isolated Co adatom on Cu(111) under 1.5% biaxial compressive strain by GGA-PBEsol (remark: not checked against measurements) => lowest-barrier direction's hop activation energy 0.038 eV